DFT results

1. In4SnTe3 (space group I4/mcm, tetragonal): r2SCAN+rVV10 interband contribution to ε_2 at 0.5 eV 10, interband contribution to ε_2 at 0.75 eV 25, interband contribution to ε_2 at 1 eV 26, interband contribution to ε_2 at 1.25 eV 31, interband contribution to ε_2 at 1.5 eV 44, interband contribution to ε_2 at 2 eV 46
2. Gd2GeAt2 (space group R-3m, rhombohedral): r2SCAN+rVV10 magnetic moment 0.00 μB/atom
3. Y8MgNi2Al (space group Imm2, orthorhombic): r2SCAN meta-GGA average Bader volume per Y atom 22.6 Å³, average Bader volume per Mg atom 25.8 Å³, average Bader volume per Ni atom 31.7 Å³, average Bader volume per Al atom 40.0 Å³
4. C4H17MnN3O10S (space group P-1): r2SCAN+U+rVV10 magnetic moment 0.14 μB/atom
5. Rh7Bi4S4 (space group C2/m): r2SCAN meta-GGA mean imaginary dielectric constant ε₂ due to interband transitions at wavelengths of 800 to 2500 nm 35
6. AuSn2Sb2 (space group Pbam): r2SCAN+rVV10 shortest Au–Sn bond length 2.76 Å, shortest Au–Sb bond length 2.86 Å
7. LiTlNpCl5 (space group C2/c, monoclinic): r2SCAN+rVV10 formation enthalpy -2.02 eV per atom
8. K2TlNiF6 (space group R-3, rhombohedral): HSE06 hybrid DFT largest absolute integrated magnetization in any Ni atomic sphere 1.73 μB